Crystal & Symmetry & Case & Functional & Remark & Result \\
\hline
perovskite YTiO3 & Pnma, #62 & Sc_Y, 1 of 8 replaced & r2SCAN meta-GGA & - & lattice constant a 5.683 Å; lattice constant b 7.579 Å; lattice constant c 5.281 Å; mean distance from the doped site to its 8 nearest neighbours 2.372 Å; change in volume per atom -1.128 % \\
Cd3HgSe4 & Pm & neutral Hg vacancy, 32-atom cell, from the pure elements & HSE06 hybrid DFT & doubtful: it includes the strain energy of another functional's geometry & formation energy 3.43 eV \\